First-principles data

With r²SCAN, we obtain for Sn3AuPd12 (space group P4/mmm, tetragonal) (remark: doubtful: two programs disagree under PBEsol) a refractive index at 193 nm of 1.341.
Calculations on Sn3Pd12Cr (space group P4/mmm, tetragonal) with SevenNet-l3i5 (machine-learned potential) yield a bulk modulus of 152 GPa.
With PBEsol, we obtain for tetragonal Nb5Ge3 ((100) biaxial strain, ε = +0.5%) a calculated band gap of 0.00 eV. As measured, unstrained Nb5Ge3 (I4/mcm) has a band gap of 0 eV (a metal, no gap).
Calculations on ZrLa2MgO6 (space group R-3, rhombohedral) ((0001) biaxial strain, ε = +0.5%) with M06-HF yield an onset of strong absorption (10 per μm) of 13.41 eV, a reflectance at 589 nm of 6.649 %, a refractive index at 589 nm of 1.695, an extinction coefficient at 589 nm of 0.000, a refractive index at 193 nm of 1.764 and an extinction coefficient at 193 nm of 0.000.
Calculations on AuHgNi10 (space group C2/m, monoclinic) with HSE06 (remark: doubtful) yield a volume of 12.6 Å³/atom.
Calculations on Hf3Co2Pt2Si5 (space group Pmm2) with r²SCAN yield a density of states within about 0.4 eV of the Fermi level of 0.451 states/eV per atom.
Calculations on Lu2Pt2O7 (space group Fd-3m) (-1.2% biaxial strain in the (111) plane) with HSE06 yield an onset of strong absorption (10 per μm) of 4.545 eV, a reflectance at 589 nm of 17.67 %, a refractive index at 589 nm of 2.451, an extinction coefficient at 589 nm of 0.000, a refractive index at 193 nm of 1.946 and an extinction coefficient at 193 nm of 1.538.
Calculations on ordered Zr0.5Ti0.5Co (space group Fm-3m, cubic) with EAM (force field) yield a shear modulus (Hill average) of 36.42 GPa, a Young's modulus (Hill average) of 100.3 GPa, an elastic constant C11 of 150.4 GPa, an elastic constant C12 of 130.2 GPa, an elastic constant C44 of 79.33 GPa and a Poisson's ratio (Hill average) of 0.378.
Calculations on Hg3Be3SeTe5 (space group P3m1, trigonal) (+1% uniaxial deformation along [0001]) with PBEsol yield a volume of 27.2 Å³/atom.
With r2SCAN+rVV10, we obtain for Ta2NiF12 (space group P-1, triclinic) an energy of formation of -3.27 eV/atom.
With PBEsol, we obtain for RuTiZrPb3O9 (space group Amm2, orthorhombic) a volume of 12.9 Å³/atom.
Calculations on SnGa2ZnO6 (space group R3, rhombohedral) (+2% uniaxial deformation along [11-20]) with HSE06 (remark: doubtful) yield a hole mass (harmonic mean over directions) of 2.186 m_e.